LAK on r2SCAN geometries predicts that an O atom (bonded to 2 In and 2 Zn; 3.02 Å from the defect) at an O vacancy holding one H (charge +1; as H on metal; the missing O was bonded to 2 In and 1 Zn; nearest metals In at 2.0 Å, In at 2.1 Å, Zn at 2.2 Å, Zn at 3.1 Å and Ga at 3.2 Å) in a-InGaZnO4 (low density, 5.24 g/cc) (remark: such values missed their lab check; a learned potential made the glass; the sign means little, as η is near 1) has a quadrupole coupling C_Q of ¹⁷O of -3.68 MHz.